First-principles data

Within HSE06, Cu on Si's site near the interface of pseudomorphic Si0.75Ge0.25 on Si(001) (depth 2.0 Å in Si (interface 1), site coordinated by 4 Si) (remark: one site in one model) is found to have a total spin magnetization in charge state -1 of 0.00 Bohr magnetons, a distance from the Cu atom to its nearest bonded neighbor, Si, in the -1 charge state of 2.292 Å and a Q(Cu) from IAO analysis, charge state -1 of 0.67 e.
O_i point defect near the interface of a-Al2O3 on a-In3GaZn2O8 (2.7 Å into the amorphous In3GaZn2O8 from interface 1, bonded to 1 In + 1 O + 1 Zn at charge +1, bonded to 2 Ga + 1 In at charge -2) was studied in HSE06 (remark: one site in one model), where its total spin magnetization in charge state -1 equals 1 Bohr magnetons, its distance from the O atom to its nearest bonded neighbor, Ga, in the -1 charge state equals 1.972 Å, its Q(O) from IAO analysis, charge state -1 equals -0.71 e and its Hirshfeld spin population of the most spin-polarized atom, O, charge state -1 equals 0.51 Bohr magnetons.
Pb on W's site in free-standing monolayer 2H-WSe2 was studied in HSE06 (remark: the spin is unsure; such sites, shapes and spins missed their lab check), where its total spin magnetisation (q = +1) equals 3 Bohr magnetons and its total spin magnetisation (q = 0) equals 2 Bohr magnetons.
a near-interface V_Si in the HfO2/SiO2/Si(110) gate stack (2.7 Å into the Si from interface 4, the lower (110) face of Si against SiO2, at a site bonded to 4 Si) was studied in HSE06 (remark: one site in one model), where its total spin magnetization in charge state +2 equals 0.00 Bohr magnetons and its smallest Si-Si interatomic distance across the vacant site (charge state +2) equals 2.76 Å.
free-standing monolayer 1H-MoTe2 with one Te vacancy in the upper face (62-atom periodic sheet) was studied in r2SCAN+rVV10, where its net spin magnetisation equals 0.00 Bohr magnetons, its radius of the widest straight channel through the sheet (to the nuclei) equals 1.94 Å and its largest displacement of an atom as the defect relaxes equals 0.21 Å.
interstitial O near the interface of SiO2 on Si(001) (1.3 Å into the Si from interface 1, bonded to 2 Si at charge 0) was studied in HSE06 (remark: one site in one model; the defect moves or rebonds away from this site), where its total spin magnetization in charge state 0 equals 0.00 Bohr magnetons, its distance from the O atom to its nearest bonded neighbor, Si, in the 0 charge state equals 1.606 Å and its Q(O) from IAO analysis, charge state 0 equals -0.93 e.
Within HSE06, an As vacancy near the interface of pseudomorphic Al0.25Ga0.75As on GaAs(001) (0.7 Å into the GaAs from interface 1, at a site bonded to 4 Ga) (remark: one site in one model) is found to have a total spin magnetization in charge state +1 of 0.00 Bohr magnetons and a smallest Ga-Ga interatomic distance across the vacant site (charge state +1) of 2.95 Å.
interstitial H near the Si3N4/GaN(1-100) interface (2.2 Å into the GaN layer from interface 2, coordination 1 N (q = +1) and 3 Ga (q = -1)) was studied in HSE06 (remark: one site in one model), where its total spin magnetization in charge state -1 equals 0.00 Bohr magnetons, its distance from the H atom to its nearest bonded neighbor, Ga, in the -1 charge state equals 1.773 Å and its Q(H) from IAO analysis, charge state -1 equals -0.24 e.
Within HSE06, the B_Si–H complex near the Si(001)/Si4O5N2 interface (Si side of interface 1, d = 7.7 Å) (remark: one site in one model) is found to have a total spin magnetization in charge state -1 of 1 Bohr magnetons and a Hirshfeld spin population of the most spin-polarized atom, Si, charge state -1 of 0.29 Bohr magnetons.
Within HSE06, an O vacancy near the o-HfO2(100)/a-SiO2 interface (at a depth of 0.4 Å inside the orthorhombic HfO2, measured from interface 2, with 2 Hf nearest neighbours) (remark: one site in one model) is found to have a total spin magnetization in charge state 0 of 0.00 Bohr magnetons and a smallest Hf-Hf interatomic distance across the vacant site (charge state 0) of 3.14 Å.
an O dangling bond (backed by three Hf) with F in place of the O near the interface of amorphous HfO2 on monolayer MoS2 (within non-crystalline HfO2, 2.0 Å from interface no. 1) was studied in HSE06+D3(BJ) (remark: one site in one model), where its total spin magnetization in charge state 0 equals 0.00 Bohr magnetons, its distance from the F atom to its nearest bonded neighbor, Hf, in the 0 charge state equals 2.220 Å and its Q(F) from IAO analysis, charge state 0 equals -0.56 e.
Within HSE06, an O vacancy defect near the polar-face SiO2/4H-SiC interface, model no. 3 (d = 1.1 Å into a-SiO2 from interface 1, 4H-SiC(0001) Si face / a-SiO2, 2 Si nearest neighbors) (remark: one site in one model) is found to have a total spin magnetization in charge state +1 of 1 Bohr magnetons, a smallest Si-Si interatomic distance across the vacant site (charge state +1) of 4.77 Å and a Hirshfeld spin population of the most spin-polarized atom, Si, charge state +1 of 0.66 Bohr magnetons.
Within HSE06, interstitial H near the interface of SiO2 on the polar faces of Al0.25Ga0.75N (depth 2.4 Å in amorphous SiO2 from interface 2 (N-polar (000-1) Al0.25Ga0.75N/a-SiO2), q = +1: bonded to 1 O, q = -1: bonded to 1 Ga) (remark: one site in one model) is found to have a total spin magnetization in charge state +1 of 0.00 Bohr magnetons, a distance from the H atom to its nearest bonded neighbor, O, in the +1 charge state of 1.028 Å and a Q(H) from IAO analysis, charge state +1 of 0.40 e.
germanium on the hafnium site near the interface of a-HfO2 on a-InGaZn4O7 (a-HfO2 side, 1.1 Å from interface 1, site with 5 O nearest neighbors) was studied in HSE06 (remark: one site in one model), where its total spin magnetization in charge state 0 equals 0.00 Bohr magnetons, its distance from the Ge atom to its nearest bonded neighbor, O, in the 0 charge state equals 1.744 Å and its Q(Ge) from IAO analysis, charge state 0 equals 1.55 e.
one Cl atom on a suspended h-BN monolayer with a V_B whose 3 rim atoms are O-substituted (in its as-landed position) was studied in r2SCAN+rVV10, where its net spin magnetisation equals 1 Bohr magnetons.
Within HSE06, nitrogen on the oxygen site near the interface of a-HfO2 on a-In3GaZn2O8 (distance to interface 1 = 0.5 Å, in a-HfO2, nearest neighbors 2 × Hf, 1 × In, 1 × Zn) (remark: one site in one model) is found to have a total spin magnetization in charge state +1 of 0.00 Bohr magnetons, a distance from the N atom to its nearest bonded neighbor, O, in the +1 charge state of 1.495 Å and a Q(N) from IAO analysis, charge state +1 of -0.77 e.
an isolated NO molecule on unsupported graphene with a V6 pore (one hexagon removed) lined by 6 O atoms in place of C (in its physisorption well on the way in) was studied in RPBE-D3(0) on r2SCAN+rVV10 geometries, where its net spin magnetisation equals 1 Bohr magnetons.
a Si dangling bond (backed by two Si and one Ge) with added F near the interface of HfO2/SiO2 on Si0.5Ge0.5(001) strained to Si (Si0.5Ge0.5 side of interface 4, the lower (001) face of Si0.5Ge0.5 against SiO2, 0.6 Å in) was studied in HSE06 (remark: one site in one model), where its total spin magnetization in charge state 0 equals 0.00 Bohr magnetons, its distance from the F atom to its nearest bonded neighbor, Si, in the 0 charge state equals 1.612 Å and its Q(F) from IAO analysis, charge state 0 equals -0.53 e.
one Br atom on free-standing graphene with a divacancy rebuilt as three pentagons and three heptagons (permeation TS) was studied in rev-vdW-DF2 on r2SCAN+rVV10 geometries (remark: bonds of the sheet break open), where its net spin magnetisation equals 0.00 Bohr magnetons.
Within HSE06, Ga in place of Si near the interface of amorphous SiO2 atop amorphous InGaZnO4 in model 2 (a-SiO2 side, 0.6 Å from interface 1, site with 4 O nearest neighbors) (remark: one site in one model) is found to have a total spin magnetization in charge state -1 of 0.00 Bohr magnetons, a distance from the Ga atom to its nearest bonded neighbor, O, in the -1 charge state of 1.826 Å and a Q(Ga) from IAO analysis, charge state -1 of 1.11 e.
a normal As–As bond plus one extra F atom near the interface of Al2O3 with As-terminated GaAs(001) (1.0 Å below the upper Al2O3/As-terminated GaAs(001) interface (interface 1), in the GaAs) was studied in HSE06 (remark: one site in one model; the passivant doesn't stay bonded at the defect; the defect moves or rebonds away from this site), where its total spin magnetization in charge state 0 equals 1 Bohr magnetons, its distance from the F atom to its nearest bonded neighbor, Al, in the 0 charge state equals 1.681 Å, its Q(F) from IAO analysis, charge state 0 equals -0.59 e and its Hirshfeld spin population of the most spin-polarized atom, As, charge state 0 equals 0.63 Bohr magnetons.
a vacant Al site near the interface of Si3N4 on both polar faces of Al0.25Ga0.75N (5.8 Å from interface 1 toward the Al0.25Ga0.75N bulk, metal-polar (0001) Al0.25Ga0.75N/Si3N4 boundary, bonds to 4 N) was studied in HSE06 (remark: one site in one model; the defect moves or rebonds away from this site), where its total spin magnetization in charge state +2 equals 1 Bohr magnetons, its smallest N-N interatomic distance across the vacant site (charge state +2) equals 1.42 Å and its Hirshfeld spin population of the most spin-polarized atom, N, charge state +2 equals 0.43 Bohr magnetons.
Within HSE06, O interstitial close to the Ge(001)/GeO2 interface (d = 1.2 Å into Ge from interface 1, 2-fold Ge coordination for q = 0, 2-fold for q = -2) (remark: one site in one model; the defect moves or rebonds away from this site) is found to have a total spin magnetization in charge state 0 of 0.00 Bohr magnetons, a distance from the O atom to its nearest bonded neighbor, Ge, in the 0 charge state of 1.757 Å and a Q(O) from IAO analysis, charge state 0 of -0.85 e.
Within HSE06, V_Ga near the interface of HfO2 with the (110) face of GaAs (in GaAs, 5.0 Å off interface 2, lower face (110) of GaAs against HfO2, bonded to 4 As) (remark: one site in one model; a broken-symmetry spin state) is found to have a total spin magnetization in charge state -1 of 0.00 Bohr magnetons, a smallest As-As interatomic distance across the vacant site (charge state -1) of 3.56 Å and a Hirshfeld spin population of the most spin-polarized atom, As, charge state -1 of -0.52 Bohr magnetons.